DFT results

r2SCAN+D3(BJ) predicts that Bi₈Te₃SeS₂ [Pm] has a formation energy of -0.26 eV atom⁻¹.
r²SCAN predicts that the neutral indium vacancy (VIn) in cubic InAs [F4̄3m] (supercell size: 32 atoms) (remark: doubtful: the moment doesn't fit the electron count, so bands are partly filled on this k-mesh) has a total spin moment m_s of the cell of 1.888 μ_B and a maximum spin magnetic moment on a single atom of 0.165 μ_B.
LDA predicts that a (101̄0)-oriented TiCu₃Al₂ surface [P6₃/mmc] (slab thickness = 10.6 Å) has a calculated band-gap energy of 0.00 eV.
HSE06 predicts that a substitutional bromine impurity at the selenium site (BrSe) (4-fold site) in W₄AlSe₈ [F4̄3m] (1-in-16 replacement) has a substitution energy of 0.43 eV.
rVV10 gives a substitutional arsenic impurity at the selenium site (AsSe) in WMoS₃Se [P3̄m1] (1-in-6 replacement) a substitution energy of 1.34 eV.
PET-MAD-S 1.6 (machine-learned potential) predicts that a (001)-oriented TaRhP surface [Pnma] (slab thickness = 3.6 Å) has a surface energy γ of 2.27 J m-2.
r²SCAN predicts that a substitutional nitrogen impurity at the oxygen site (NO) in MnRhAsO [P4/nmm] (1-in-8 replacement) has a substitution energy of 2.83 eV.
HSE06 predicts that the (11-20) surface of ZnInAsTe [R3m] (6.4 Å film) has a surface energy γ of 0.44 J m-2.